Calculated properties

Compound & Symmetry & Case & Method & Remark & Result \\
\hline
addition reaction WOF₄ + HBr → W(OH)BrF₄ in the gas phase & - & - & ωB97X-D3(BJ) & - & ΔS_rxn at 298 K and 1 bar -126.4 J/(mol K); ΔZPE of reaction 11.6 kJ/mol \\
gas-phase oxidative addition of HF to Rh(CH₂CHCH₂)(CO) to form RhH(CH₂CHCH₂)F(CO) & - & - & PBE0-D3(BJ)//ωB97X-D3(BJ) & the same calculation in ωB97M-V missed its lab check on activation energies & activation enthalpy ΔH‡ at 298 K for the singlet pathway from isolated reactants 35.8 kJ/mol \\
monoclinic HfO2 & P21/c & Mg on Hf's site next to S on O's site, charge +1, spin 1/2, on the O site with 3 Hf at a mean 2.08 Å, about C1 symmetry, nucleus: Mg with 6 O at 2.00 to 2.47 Å and 1 S at 2.43 Å, part of the defect, 2.43 Å from the atom with the most spin & PBEsol on HSE06 geometries & this charge is never the stable one & ∫(ρ↑ − ρ↓) dV over the atom's Voronoi cell 0.000 electrons \\
orthorhombic Hf₀.₅Zr₀.₅O₂ slab between the (111) surfaces of two TiN electrodes & - & Hf atom (bonded to 1 H at 2.00 Å and 6 O at 2.06 to 2.48 Å; bonded to the added H; 2.7 Å into the orthorhombic Hf0.5Zr0.5O2 from the electrode's outer plane that the polarization points away from) at interstitial H (1.8 Å into the orthorhombic Hf0.5Zr0.5O2 from the electrode's outer plane that the polarization points away from) in a stack & r2SCAN & one small model of the interface; the stack's own moments are left out & q_Bader(Hf) in the ground state 2.29 e; on-site electron population difference, core-hole state minus ground state, in bands within ~1 eV of EF 0.52 \\
the reaction SiI2OCH(CH2N(CH3)2)(CH3)* → dmap* + SiI2* on Ni/Si-terminated NiSi(010) (axes b < a < c) & - & dmap: 1-dimethylamino-2-propoxide & harmonic transition-state theory on rev-vdW-DF2 & this method missed its lab check on barriers; the surface itself rearranges & log10(kf/s⁻¹) at 200 °C 8.2; log10(kf/s⁻¹) at 300 °C 9.0; log10(kf/s⁻¹) at 400 °C 9.6; log10 of the reverse rate constant in s⁻¹ at 300 °C, per site at unit coverages 4.2 \\
β-silicon nitride & P6₃/m, no. 176 & Mg_Si–C_Si complex, defect charge -1, electron spin 1/2, point symmetry ~C1 & PBEsol on HSE06 geometries & - & sum of C atomic spin populations 0.00 electrons; sum of Mg atomic spin populations 0.00 electrons; sum of N atomic spin populations 0.96 electrons; sum of Si atomic spin populations 0.04 electrons \\
amorphous phase of In-Ga-Zn-O with 1:2:1 cation stoichiometry & - & Zn atom (bonded to 4 O; 3.82 Å from the defect) at interstitial H (charge +1; as a hydroxyl; nearest metals Ga at 2.5 Å, In at 2.7 Å, In at 3.0 Å, Zn at 3.0 Å and Ga at 3.1 Å) & r2SCAN & such values missed their lab check; a learned potential made the glass & nuclear quadrupole coupling constant C_Q of ⁶⁷Zn -22.4 MHz; electric field gradient asymmetry parameter 0.73 \\
cluster of 4 Au atoms on a single layer of 1T-SnS₂ & - & before reaction with the surface & r2SCAN+rVV10 & this method missed its lab check & heaped or upright form energy, taken relative to the flat-lying form -0.86 eV \\
a-Ga-Zn-O (cation ratio Ga:Zn = 2:1) & - & O atom (bonded to 3 Ga; 3.76 Å from the defect) at interstitial H (charge +1; as a hydroxyl; nearest metals Ga at 2.4 Å, Zn at 2.5 Å, Zn at 2.6 Å, Ga at 2.7 Å and Ga at 3.0 Å) & r2SCAN & not checked against measurements; a learned potential made the glass; includes a lasting rearrangement of the glass; without the cell's charged background, about 0.2 eV higher per unit of positive charge; with the core hole its sign may differ & O 1s BE shift (initial state only) vs. mean O BE of the defect-free film 0.01 eV; O 1s binding energy shift in the initial-state approximation, relative to the same atom without the defect -0.46 eV \\
gaseous VO(OMe)3 & - & name: trimethoxooxovanadium & binary-encounter-Bethe (BEB) theory on G0W0 levels//ωB97X-D3(BJ) & not checked against measurements & kiz (Maxwellian, Te = 2 eV) 3e-16 m³/s; kiz (Maxwellian, Te = 3 eV) 2.9e-15 m³/s; kiz (Maxwellian, Te = 5 eV) 2.1e-14 m³/s; kiz (Maxwellian, Te = 10 eV) 1.2e-13 m³/s \\
surface-bound atomic silicon on palladium (111) & - & Si at 1.7 at./nm², strongest binding site & rev-vdW-DF2 & - & Δr_max (host atoms) 0.07 angstrom; elastic strain energy stored in the host lattice 0.06 eV \\
aluminum nitride & - & Sc_Al–O_N complex, charge 0, spin 1/2, about C1 symmetry, nucleus: N with 4 Al at 1.87 to 1.90 Å, 3.57 Å from the atom with the most spin & HSE06 & the sign means little, as η is near 1 & ¹⁴N quadrupole coupling constant e²qQ/h -0.18 MHz; asymmetry parameter η 0.97 \\